Calculated properties

amorphous InGaZnO₄ generated with a cooling rate of 3 K/ps, Zn atom (bonded to 4 O; 3.62 Å from the defect) at an O vacancy with one H 2.2 Å away (charge -1; as H on metal; the missing O was bonded to 2 Ga and 1 Zn; the metals nearest to the vacant site are Ga at 1.6 Å, Ga at 1.6 Å, Zn at 2.1 Å, Ga at 3.2 Å and Zn at 3.4 Å) by HSE06 on r2SCAN geometries (remark: such values missed their lab check; a learned potential made the glass; metals trap two of the electrons, and in HSE06 such forms are almost never as stable as charge +1) => ⁶⁷Zn C_Q 13.9 MHz
amorphous In-Ga-Zn oxide (In:Ga:Zn = 1:3:6), Zn atom (neighbours O at 1.93, 1.93, 2.07 and 2.09 Å; nearest metal Zn at 2.71 Å; 3.06 Å from the defect) at interstitial H (charge +1; as a hydroxyl; nearest metals Zn at 2.5 Å, Ga at 2.7 Å, In at 2.8 Å, Zn at 3.0 Å and Zn at 3.1 Å) by r²SCAN (remark: such values missed their lab check; a learned potential made the glass) => ⁶⁷Zn C_Q 35.8 MHz, asymmetry parameter η of the electric field gradient tensor 0.81
amorphous Ga-Zn oxide (Ga:Zn = 1:5), Zn atom (bonded to 4 O at 1.93 to 2.12 Å) (the lower in coupling of 2 such), defect-free, quenched sample 5 by r2SCAN with semicore states (remark: such values missed their lab check; a learned potential made the glass) => ⁶⁷Zn C_Q -22.0 MHz
amorphous Ga-Zn-O with Ga:Zn = 2:1, Zn atom (bonded to 4 O; 3.73 Å from the defect) at an O vacancy (charge +2; the missing O was bonded to 2 Ga and 1 Zn; nearest metals Zn at 2.6 Å, Zn at 3.0 Å, Ga at 3.1 Å, Ga at 3.2 Å and Ga at 3.6 Å) by LAK on r2SCAN geometries (remark: such values missed their lab check; a learned potential made the glass) => ⁶⁷Zn C_Q -17.9 MHz